Computed values

Crystal; Space group; Theory; Remark; Result
Ga3 Ge2 Pt1 Sc3; No. 189; DFT-r2SCAN; -; DOS at EF with SOC 0.51 per eV per atom
CuBeGaSe3; Cm; DFT-r2SCAN; -; "magnitude of e²qQ/h at the Be site 0.174 MHz; highest-frequency Be NQR line 0.099 MHz; zz component of the Ga electric-field-gradient tensor in its principal axis system -3.18 ×10²¹ V/m²; Ga quadrupolar asymmetry parameter ηQ 0.74; magnitude of e²qQ/h at the Ga site 13.1 MHz; highest-frequency Ga NQR line 7.15 MHz"
Co2Ni4Pd3; C2/m; DFT-r2SCAN; metallic, and in good metals electrons carry most of the heat; "ratio of bulk modulus to shear modulus 2.87; compressional wave velocity 5.35 km s⁻¹; shear sound velocity 2.61 km s⁻¹; vm 2.93 km s⁻¹; Debye temperature θD 379 K; lower limit of lattice thermal conductivity 1.1 W/(m K)"
Ca1 Hf2 N6 Zr3; No. 12; DFT-r2SCAN; -; "λ_dip (reflectance) 440 nm; dip reflectivity R_dip 6 %"